First-principles data

The reaction O-H* + SiHCl3 → O-SiHCl2* + HCl (first ligand exchange) on silanol-terminated SiO2(101) in the α-cristobalite structure, αOH = 4.9 OH/nm² (single silanols only) (1.63 nm² cell) was studied in rev-vdW-DF2//r2SCAN+rVV10 (remark: not checked against measurements), where its reactant adsorption energy (negative if bound) equals -0.38 eV, its ΔE_rxn from the separated reactants to the separated products equals -0.34 eV, its product-complex energy relative to the separated reactants (products adsorbed, not yet desorbed) equals -0.71 eV and its energy required to desorb the gaseous product equals 0.37 eV.

the gas-phase reaction AlH2Cl⁻ → AlH2 + Cl⁻ was studied in ωB97M-V//ωB97X-D3(BJ) (remark: not checked against measurements), where its ΔE of dissociation at 0 K equals 2.12 eV.

An O atom (neighbours Ga at 1.88 Å (which has 4 O), Zn at 1.99 Å (4 O), Zn at 2.11 Å (4 O), In at 2.26 Å (5 O); 1.75 Å from the defect) at an O vacancy (charge +2; the missing O was bonded to 1 In and 2 Zn; nearest metals In at 2.2 Å, Zn at 2.4 Å, Zn at 2.5 Å, Ga at 2.7 Å and Ga at 2.8 Å) in amorphous InGaZnO4 was studied in LAK with a full core hole on r2SCAN geometries (remark: such values missed their lab check; a learned potential made the glass), where its defect-induced shift of the same atom's O K-edge onset equals -0.18 eV and its O K-edge absorption centroid shift relative to the same atom without the defect equals 0.14 eV.

Within ωB97M-V/SMD//B3LYP-D4, the third transition state in the aqueous cleavage of the Ge-O bond of Ge(OH)2F-OGe(OH)3 (a cluster model of GeO2) by HF (3 further explicit waters, etchant at 1 mol/L, associative path; at this point: Ge-O forms) is found to have a Wiberg bond index of the Ge–O bond to the leaving group of 0.70, a charge of the central Ge in Knizia's intrinsic atomic orbital scheme of 1.80 e, an IAO partial charge of the leaving oxygen atom of -0.93 e and a Ge-O WBO (bond being formed) of 0.10.

A Zn atom (bonded to 4 O; to 5 O without the defect; 2.37 Å from the defect) at an O vacancy (charge 0; the missing O was bonded to 1 In, 1 Ga and 1 Zn; nearest metals Ga at 1.4 Å, In at 1.8 Å, Zn at 2.4 Å, Zn at 3.2 Å and Zn at 3.3 Å) in a-In–Ga–Zn–O with cation ratio In:Ga:Zn = 1:1:2 was studied in LAK on r2SCAN geometries (remark: such values missed their lab check; a learned potential made the glass), where its ⁶⁷Zn quadrupolar coupling constant C_Q equals 31.3 MHz.

Within r2SCAN-D4/SMD//B3LYP-D4, Ti–N bond scission in Ti(OH)3-NHTi(OH)3 (oxidized Ti nitride surface cluster) by aqueous HF in the presence of H3O⁺ (3 further explicit waters, etchant at 1 mol/L, its parts already together, a path on which the metal first binds the new group) (remark: this method missed its lab check; includes the metal's uptake of water; the metal may hold too few waters; forms with a further bridge, which can be much lower, were left out) is found to have a relative Gibbs energy of the pre-reactive complex (25 °C, separated reactants as zero) of -57.1 kJ/mol, a Gibbs free energy change at 25 °C from the separated reactants to transition state 1 (Ti-F bond-forming step) of -42.7 kJ/mol, a ΔG(separated reactants → intermediate) at 25 °C, with the bond still intact and a new ligand other than water on the metal of -83.5 kJ/mol, a G(TS2) − G(separated reactants) for the Ti–N bond-breaking step at 25 °C of -68.5 kJ/mol and a Gibbs free energy change from the separated reactants to the product complex at 25 °C of -148.7 kJ/mol.

the gas-phase dissociation BBr3(py)⁻ → BBr3⁻ + pyridine (py: pyridine) was studied in ωB97M-V//ωB97X-D3(BJ) (remark: not checked against measurements), where its ΔE of dissociation at 0 K equals 1.97 eV.

an m-ZrO2 (-111) slab in vacuum (P21/c, 6 cation layers) (bare, doped with 1 La for Zr and 1 interstitial H per 44 Å² cell, dopants in the second cation layer) was studied in r2SCAN+rVV10 (remark: not checked against measurements), where its ⟨ECoN⟩ of La equals 6.7, its average La bond length equals 2.372 angstrom, its average Bader effective charge of La equals 2.14 e, its shortest d(La–H) equals 3.84 angstrom and its average change in the vectors between bonded atoms far from any dopant equals 0.02 angstrom.

Within rev-vdW-DF2//r2SCAN+rVV10, the reaction SiMe3(OMe) → C4H11OSi* + H* (by C-H scission; SiMe3(OMe) = methoxytrimethylsilane) on bare Ru(0001) surface (1.01 nm² cell) (remark: r2SCAN+rVV10 missed its lab check on barriers) is found to have an activation energy from the adsorbed state of 0.40 eV and an apparent activation energy relative to the separated reactants of -0.34 eV.

Within r2SCAN+rVV10, the etch step *MoO + *F → MoOF(g) (the Mo is an adatom, and takes F from the terrace) on Mo(110) at a terrace loading of 3.6 F/nm² (1.12 nm² cell) (remark: the open-shell product is less sure) is found to have a ΔE_ZPE for the reaction to the separated products of -0.03 eV.

The vacancy–H complex (Va_O–H_i) in zinc monoxide (charge +1, atom: Zn with 3 O at 1.91 Å, 2.3 Å from the defect) was studied in r2SCAN meta-GGA (remark: the H fills the vacancy), where its ground-state q_Bader(Zn) equals 1.22 e and its Δq_Bader(Zn) relative to the pristine bulk equals -0.05 e.

An O atom (bonded to 4 In; 3.77 Å from the defect) at an O vacancy (charge +2; the missing O was bonded to 3 In and 1 Zn; nearest metals Zn at 2.1 Å, In at 2.4 Å, In at 2.6 Å, In at 2.7 Å and Zn at 2.8 Å) in amorphous In-Zn-O with In:Zn = 1:1 was studied in r2SCAN meta-GGA (remark: not checked against measurements; a learned potential made the glass; without the cell's charged background, about 0.2 eV higher per unit of positive charge; with the core hole its sign may differ), where its initial-state O 1s core-level binding energy shift relative to the O average in the defect-free film equals 0.07 eV and its change in the atom's initial-state O 1s binding energy on introducing the defect equals 0.14 eV.